Relaxed structures from a DFT study of the reaction Ni(CH2CHCH2)2* → Ni(CH2CHCH2)* + CH2CHCH2* on Al/Ni-terminated NiAl(110) precovered with 10.7 H per nm²

They can include metastable forms and reference structures, such as a clean host or a free molecule. Learned potentials proposed many of the starting structures, and made any amorphous part.

A slab (Al32H10Ni32), relaxed in rev-vdW-DF2 with the first 32 atoms held:
74
Lattice="9.9787 0 0 -3.3262 9.408 0 0 0 25" pbc="T T F"
Ni 0 0 6
Al 2.495 0 6
Ni 4.989 0 6
Al 7.484 0 6
Al -0.832 2.352 6
Ni 1.663 2.352 6
Al 4.158 2.352 6
Ni 6.652 2.352 6
Ni -1.663 4.704 6
Al 0.832 4.704 6
Ni 3.326 4.704 6
Al 5.821 4.704 6
Al -2.495 7.056 6
Ni 0 7.056 6
Al 2.495 7.056 6
Ni 4.989 7.056 6
Al 0.832 1.176 8.037
Ni 3.326 1.176 8.037
Al 5.821 1.176 8.037
Ni 8.316 1.176 8.037
Ni 0 3.528 8.037
Al 2.495 3.528 8.037
Ni 4.989 3.528 8.037
Al 7.484 3.528 8.037
Al -0.832 5.88 8.037
Ni 1.663 5.88 8.037
Al 4.158 5.88 8.037
Ni 6.653 5.88 8.037
Ni -1.663 8.232 8.037
Al 0.832 8.232 8.037
Ni 3.326 8.232 8.037
Al 5.821 8.232 8.037
Al 2.473 0.047 10.029
Al 4.167 2.341 10.007
Ni 6.67 2.341 10.041
Al 4.145 9.375 10.008
Al -0.823 2.359 10.069
Ni 1.671 2.413 10.073
Ni -1.647 4.73 10.103
Ni 3.362 4.692 10.052
Al 5.846 4.706 10.087
Al 0.846 4.774 10.059
Al 2.471 7.022 10.077
Ni -0.08 7.089 10.121
Ni 4.972 7.065 10.101
Al 7.451 7.051 10.127
Ni 1.637 9.36 10.063
Ni 6.637 9.39 10.106
Ni 8.258 1.032 11.987
Ni 4.999 3.404 12.011
Ni 0.052 3.656 11.997
Ni 3.308 8.244 12.04
Al 5.823 1.138 12.055
Al 0.743 1.329 12.12
Ni 3.336 1.253 12.067
Al 7.574 3.375 12.116
Al 2.504 3.571 12.104
Al 4.156 5.843 12.091
Al 0.807 8.258 12.094
Ni -1.618 8.507 12.106
Al -0.957 5.967 12.178
Al 5.915 8.12 12.188
Ni 6.534 5.579 12.39
Ni 1.7 5.903 12.384
H 3.917 2.546 13.017
H 0.382 4.986 13.05
H 4.458 9.13 12.989
H -0.487 9.346 13.039
H 6.063 4.126 13.095
H 2.146 7.413 13.079
H 2.783 5.141 13.296
H 5.57 6.47 13.306
H -2.674 8.439 13.309
H 7.756 5.755 13.415
